Computed values

Compound; Symmetry; Case; Theory; Remark; D(E) averaged from about 0.2 eV below to about 0.2 eV above E_F [states/eV per atom]
Au4Rh(101) surface; I4/m; 10.2 Å thick; HSEsol; doubtful; 0.398
V2Ru; P-3m1; (11-20) surface, 8.4 Å film; HSE06 hybrid DFT; -; 0.646
Ag6Au5Ga; -; film, in (001) orientation,, approximately 12 Å in thickness, {110}-oriented in the parent tetragonal frame, cadmium in place of the outermost silver; HSE06 hybrid DFT; -; 0.254
C4SiTaZr2; P3m1; -; r2SCAN meta-GGA; -; 0.381
CuInSn2; P4/mmm; -; r2SCAN+SOC; -; 0.413
InGeTe3; P21/m; -; DFT (PBEsol); -; 0.358
AlCr2(10-10) surface; P-3m1; 7.0 Å thick; r2SCAN meta-GGA; -; 0.960
AuC2SV4(11-20) surface; P-6m2; 7.5 Å thick; HISS; -; 0.308
Ag8GaZn2; -; film, in (001) orientation,, thickness t ≈ 12 Å (ordered-cell indices); OFR2; -; 0.358
CaMg2Zn9(100) surface; C2/m; 12.7 Å thick; BEEF-vdW; -; 0.325
Cu3MgNi2(0001) surface; R-3m; 18.8 Å thick; r2SCAN+rVV10; doubtful; 0.663
CaNiRuGe2; I-4m2; (100) surface, 4.0 Å film; vdW-DF-C09; -; 0.645
Cr4Mo(101) surface; I4/m; 10.6 Å thick; DFT (PBEsol); -; 0.988
Ag4Au; R-3m; -; vdW-DF-C09; -; 0.260
Ti2Rh; I4/mmm; (001) surface, 4.8 Å film; HSE06 hybrid DFT; -; 1.001
Zr3N; R-3c; -; HSEsol; -; 0.603